Computed values

r2SCAN+rVV10 run on α-cristobalite SiO2(101), θ(F) = 4.9 nm⁻², ligand transfer F* + HCOOH → HCOO* + HF, which hands HCOO to a top Si atom (originally bonded to 3 O and 1 F), 1.63 nm² slab cell finished: interatomic O-Si distance in the activated complex (bond made by the reaction) = 1.72 Å, interatomic H-F distance in the activated complex (bond made by the reaction) = 1.07 Å, r(H-O) at the TS, bond broken = 1.28 Å, r(F-Si) at the TS, bond broken = 2.03 Å, lower bound on the magnitude of the transition-state imaginary frequency = 158 1/cm
optB88-vdW//rev-vdW-DF2 run on the reaction Rh(cyclo[CH2CH2CHCHCH2CHCHCH])(EtCp)* → Rh(EtCp)* + cyclo[CH2CH2CHCHCH2CHCHCH]* on Rh(100) (remark: the same calculation in rev-vdW-DF2 missed its lab check; a bond is so stretched that an adsorbate may be little more than its pieces; close to its periodic image, so may depend on the cell's size; the barrier may be far too high, as the path may not begin at the reactant's lowest pose; the path may not begin at the reactant's pose; DFT didn't follow the whole path; the saddle is mainly another motion than the bond's breaking) finished: activation barrier relative to the adsorbed reactant = 0.56 eV
HSE06 hybrid DFT run on cubic yttria, calcium-hydrogen pair (Ca_Y–H_i), charge -1, spin 1/2, on the Y site with 6 O at a mean 2.28 Å, about C1 symmetry, nucleus: O with 4 Y at 2.26 to 2.31 Å and 1 H at 2.51 Å, 2.51 Å from the atom with the most spin (remark: this charge is never the stable one) finished: ¹⁷O hyperfine coupling (A_xx + A_yy + A_zz)/3 = -15.0 MHz, A_dip(¹⁷O) (A∥ = A_iso + 2A_dip) = -8.59 MHz, ¹⁷O quadrupolar coupling constant C_Q = -0.85 MHz, asymmetry of the EFG tensor = 0.67, Voronoi atomic spin population ρ = 0.049 electrons, s-orbital spin population in the atom's PAW sphere = 0.002 electrons
DFT (PBEsol) run on Y at the bcc Mo Σ11 (332)[1-10] symmetric tilt boundary, solute concentration at the boundary of 1 atom/0.93 nm² (remark: the same calculation in r2SCAN missed its lab check) finished: segregation energy at the preferred site with respect to the substitutional position in bulk Mo (negative = exothermic) = -1.40 eV
r2SCAN meta-GGA run on amorphous oxide of In and Ga in the atomic ratio 1:5, O atom (bonded to 1 In and 2 Ga; 3.32 Å from the defect) at interstitial H (charge +1; as a hydroxyl; nearest metals Ga at 2.5 Å, Ga at 2.6 Å, In at 2.7 Å, Ga at 3.2 Å and Ga at 3.4 Å) (remark: not checked against measurements; a learned potential made the glass; includes a lasting rearrangement of the glass; without the cell's charged background, about 0.2 eV higher per unit of positive charge; with the core hole its sign may differ) finished: initial-state ΔBE(O 1s) vs. the O mean in the defect-free film = -0.15 eV, initial-state O 1s core-level shift (CLS) from the same atom's binding energy in the pristine structure = -0.10 eV
transition-state theory on PBEsol run on isolated Ru adatom on Ru(0001) carrying one S atom per four surface atoms (remark: not checked against measurements; functionals disagree on its spin; the added element's arrangement is assumed; the prefactor is assumed, and may be tenfold off) finished: rate constant k_hop(25 °C) per path, easiest direction = 4.9 s⁻¹, rate constant k_hop(100 °C) per path, easiest direction = 1700 s⁻¹, rate constant k_hop(250 °C) per path, easiest direction = 1.4e+06 s⁻¹, rate constant k_hop(400 °C) per path, easiest direction = 6.1e+07 s⁻¹
CCSD(T)//ωB97X-D3(BJ) run on metathesis reaction GeH2(CH3)2 + Al(CH3)3 → GeH(CH3)3 + AlH(CH3)2 in the gas phase (remark: not checked against measurements) finished: reaction enthalpy ΔH_r (298 K) = 9.8 kJ/mol
rev-vdW-DF2 run on β-Si3N4(0001) with OH and NH coverages of 6.0 and 6.0 nm⁻², band of the Si-O stretch of O bonded to Hf and Si (one mode per cell) at the reacting site after the step O-H* + Hf(NMe2)4 → O-Hf(NMe2)3* + HNMe2, 1.5 nm² per periodic cell (remark: not checked against measurements; the product may have lower forms) finished: IR intensity per cell with the field normal to the surface = 110 km/mol
ωB97M-V//ωB97X-D3(BJ) run on the gas-phase dissociative electron attachment e⁻ + NbF4(OiPr) → NbF4 + OiPr⁻ (remark: not checked against measurements) finished: thermodynamic energy threshold E_thr at 0 K = 2.23 eV
r2SCAN meta-GGA run on hafnon (hafnium orthosilicate), boron replacing silicon, total magnetic moment 1 μB for q = 0 and 0 μB for q = -1 (remark: such values missed their lab check) finished: effective phonon energy at charge 0, 0/-1 configuration coordinate = 26 meV, relaxation energy in charge state -1, from the equilibrium geometry of charge state 0 = 0.75 eV, S_HR in charge state -1, from the geometry of charge state 0 = 18, effective phonon energy at charge -1, 0/-1 configuration coordinate = 30 meV, photoluminescence linewidth at 0 K for recombination of a conduction-band electron with the defect in charge state 0 = 0.49 eV
r2SCAN meta-GGA run on amorphous In-Ga-Zn oxide (In:Ga:Zn = 1:3:6), Zn atom (with a share of the trapped electrons; neighbours O at 1.95, 1.98 and 2.13 Å; nearest metal Zn at 2.42 Å; 4.72 Å from the defect) at interstitial H (charge -1; as a hydroxyl; nearest metals Zn at 2.6 Å, Zn at 2.7 Å, Zn at 2.9 Å, Ga at 3.0 Å and In at 3.2 Å) (remark: a learned potential made the glass; it may ionize in a larger cell; metals trap two of the electrons, and in HSE06 such forms are almost never as stable as charge +1) finished: number of s electrons gained within the atom's sphere on introducing the defect = 0.07
HSE06 ΔSCF on r2SCAN+rVV10 geometries run on fluorinated (-111) face of monoclinic-phase HfO2 carrying 18.3 fluorine atoms per square nanometer, Cl atom (bonded to Al; one of 2 alike) of intact adsorbed AlCl3, surface coverage 0.76 nm⁻² (remark: not checked against measurements; the surface is metastable, as it has a lower form; a bond of the surface opens) finished: Cl 2p3/2 binding energy shift relative to Cl bonded to Al in gas-phase AlCl3 = -0.65 eV